Computed values

Calculations on wurtzite-derived CdGeN2 with HSE06 yield a computed minimum direct band gap of 2.27 eV.
With r2SCAN, we obtain for Sm2Ta3O8S2 (space group Pbam) (remark: 4f levels left out) a computed minimum direct band gap of 0.68 eV.